- hexagonal dipraseodymium trioxide: the free ion's multiplets free f ion's effective moment at 300 K 3.6 μB
- rhombohedral ytterbium tribromide (YbBr3) in R-3: the free ion's multiplets free f ion's effective moment at 300 K 4.5 μB
- EuMg2NbN4 in Fmm2: the free ion's multiplets free f ion's effective moment at 300 K 3.1 μB
- EuVO4 in I41/amd: the free ion's multiplets free f ion's effective moment at 300 K 3.1 μB
- UHf2ZrN4 in R-3m: the free ion's multiplets free f ion's effective moment at 300 K 3.7 μB
- monoclinic TaYbSr2O6 in P21/c: the free ion's multiplets free f ion's effective moment at 300 K 4.5 μB
- orthorhombic HfYbO3 in Pnma: the free ion's multiplets free f ion's effective moment at 300 K 0.00 μB
- tetragonal TaEuNaKO5 in P4/nmm: the free ion's multiplets free f ion's effective moment at 300 K 3.1 μB